| Compound | Theory | Remark | Valence offset (film less substrate) [eV] | Conduction offset (film less substrate) [eV] |
|---|---|---|---|---|
| Si (111) (Fd-3m) covered by NiCl2 (0001) (R-3m) | r2SCAN+rVV10 with HSE06 band edges | - | -2.40 | 0.717 |
| Ca2SiO4 (100) (Pnma) covered by SrO (100) (Fm-3m) | r2SCAN+rVV10 with HSE06 band edges | - | 1.27 | 0.114 |
| P63mc ZnO(11-20) on P-43m Cu3VS4(100) | r2SCAN+rVV10 with HSE06 band edges | - | -0.694 | -0.174 |
| MgF2 (110) (P4_2/mnm) covered by TiO2 (110) (P4_2/mnm) | r2SCAN+rVV10 with HSE06 band edges | - | 2.92 | -3.33 |
| F-43m HfPdSn(100) on Pm-3m SrTiO3(100) | r2SCAN+rVV10 with HSE06 band edges | - | 3.24 | 0.482 |
| ZrSe2 (0001) (P-3m1) covered by Rb2S3 (110) (Cmc2_1) | r2SCAN+rVV10 with HSE06 band edges | - | 0.200 | 1.75 |
| P2/c YTaO4(010) on Cmcm La3TaO7(110) | r2SCAN+rVV10 with HSE06 band edges | - | -2.21 | -1.51 |
| KCl (110) (Fm-3m) covered by LaFeO3 (100) (Pnma) | r2SCAN+rVV10 with HSE06 band edges | - | 1.51 | -1.43 |
| Ge (110) (Fd-3m) covered by HoNiSb (110) (F-43m), coincidence cell 2 | r2SCAN+rVV10 with HSE06 band edges | 4f levels left out | -0.371 | -0.628 |
| CuGaS2 (101) (I-42d) covered by GaAs (110) (F-43m) | r2SCAN+rVV10 with HSE06 band edges | - | 0.569 | -0.309 |
| Pnma MoO3(100) on R-3m KPrO2(10-14) | r2SCAN+rVV10 with HSE06 band edges | 4f levels left out | -1.92 | -3.75 |
| I-42d MgGeAs2(100) on F-43m AlP(110) | r2SCAN+rVV10 with HSE06 band edges | - | 0.544 | -0.209 |
| I-42d MgGeP2(001) on F-43m InP(100) | r2SCAN+rVV10 with HSE06 band edges | - | -0.272 | 0.431 |
| I-42d CuInSe2(101) on I-42d CuAlSe2(101) | r2SCAN+rVV10 with HSE06 band edges | - | 0.314 | -1.25 |
| I-42d ZnGeP2(100) on C2/c BiO2(100) | r2SCAN+rVV10 with HSE06 band edges | - | 1.17 | 0.732 |
| C2/c Y2SiO5(10-1) on I41/amd HfSiO4(100) | r2SCAN+rVV10 with HSE06 band edges | - | 0.346 | -0.384 |